LaCu4Zn8 [#139] was studied in DFT-r2SCAN, where its absorptive part of the interband relative permittivity at 0.5 eV equals 142, its absorptive part of the interband relative permittivity at 0.75 eV equals 72, its absorptive part of the interband relative permittivity at 1 eV equals 39, its absorptive part of the interband relative permittivity at 1.25 eV equals 30, its absorptive part of the interband relative permittivity at 1.5 eV equals 23 and its absorptive part of the interband relative permittivity at 2 eV equals 22. Within r2SCAN+rVV10, SrZrSb2 [#160] is found to have a DOS at the Fermi level of 0.24 per eV per atom. Within r2SCAN+rVV10, Na5TaS4Cl2 [#38] is found to have a formation energy of -1.57 eV per atom. Cs5AtCl4 [#87] was studied in r2SCAN+rVV10, where its avg. Bader vol. (Cs) equals 40.9 Å^3, its avg. Bader vol. (At) equals 63.4 Å^3 and its avg. Bader vol. (Cl) equals 41.5 Å^3.